Simulation summary

Crystal	Symmetry	Method	Lowest plasmon frequency [eV]
NiPu	Cmcm, no. 63	r²SCAN	12.97
Mo₂Ta₅	C2/m, no. 12	r²SCAN	14.56